Calculated properties

* WAs2 in C2/m, -1.6% isotropic strain within the (010) plane: DFT-r2SCAN calculated electronic band gap 0.00 eV
* Ag3Cu2Cl5 in C2/m, -1% isotropic strain within the (010) plane: DFT-PBEsol energy difference ΔE with respect to the unstrained lattice 0.728 meV per atom